Compound & System & Functional & Remark & Result \\
\hline
Mo(110) with 25% of its top-layer atoms replaced by Sn & - & GGA-PBEsol & the added element's arrangement is assumed & work function φ 4.52 eV \\
the reaction NCCHO* → HCO* + CN* on Cu(111) & - & harmonic transition-state theory on RPBE//rev-vdW-DF2 & the reactant is unbound in this method, so this means little & 200 °C forward rate constant, log10(k/s⁻¹) 4.2; 300 °C forward rate constant, log10(k/s⁻¹) 5.7; 400 °C forward rate constant, log10(k/s⁻¹) 6.8 \\
(110) face of bare tantalum & ordered monolayer of the phosphonic acid C10H6F17O3P (R-PO(OH)2 → RPO3H* + ½ H2, R = 1H,1H,2H,2H-perfluorodecyl), 3.72 molecules per nm², 2 per cell & r2SCAN+rVV10 on rev-vdW-DF2 geometries & not checked against measurements & average reaction energy per adsorbate (uncoated surface and gas as reference, negative = favourable) -3.92 eV; surface work function prior to functionalisation 5.01 eV \\
second transition state in the aqueous cleavage of the Zn-O bond of Zn(OH)(H2O)2-OZn(OH)(H2O)2 (a cluster model of an oxide of In, Ga, Zn or Sn, such as IGZO or ITO) by NH2OH (by its O) & 3 further explicit waters, etchant at 1 mol/L, a path on which the metal first binds the new group; at this point: Zn-O breaks & B3LYP-D4/C-PCM & - & interatomic distance r(Zn-O) for the bond to the departing group 2.589 angstrom; magnitude of the imaginary wavenumber 109 cm^-1 \\
gaseous Hf(OSi(OSiH3)2(cyclo[CHCHCHCHCH]))(CH3O)3 & - & ωB97X-D3(BJ) & - & permanent dipole moment 2.38 D \\
reaction Al(iPr-amd)(C2H5)2* → Al(iPr-amd)(C2H5)* + C2H5* on Al/Ni-terminated NiAl(110) & iPr-amd: N,N'-diisopropylacetamidinate & rev-vdW-DF2 & this method missed its lab check & barrier height from the adsorbed reactant to the transition state 0.79 eV; apparent activation energy relative to the gas-phase reactant -0.14 eV \\
germanium-I & germanium self-interstitial (Ge_{i}), net spin 0 μB at charge +2 and 1 μB at charge +1 & HSE06 & one charge is never the lowest (negative U); one vibration describes it poorly; from an extrapolated curve; such values missed their lab check & dimensionless Huang–Rhys coupling constant S for the defect relaxing in charge state +1 from its charge +2 geometry 44 \\
(0001) Al0.25Ga0.75N capped with Al2O3 & O atom (bonded to 3 Al at 1.71 to 1.87 Å; 2.9 Å from the defect's centre; 5.1 Å into the amorphous Al2O3 from the interface at the Ga face (0001) of Al0.25Ga0.75N) at an O vacancy (charge +2; 4.8 Å into the amorphous Al2O3 from the interface at the Ga face (0001) of Al0.25Ga0.75N) in a stack & HSE06 & one small model of the interface; the glass has partly ordered; includes a wider rearrangement of the stack & ground-state intrinsic atomic orbital (IAO) charge on the oxygen atom -0.92 e \\